Crystal & Space group & Functional & Theoretical density [g/cm^3] & E_compound − E_competing phases [meV/atom] & Cohesive energy per atom [eV/atom] & Fermi-level density of states [per eV per atom] \\
\hline
Sn3Si3Bi & P3 & DFT-r2SCAN & 5.22 & 69 & 3.66 & 0.07 \\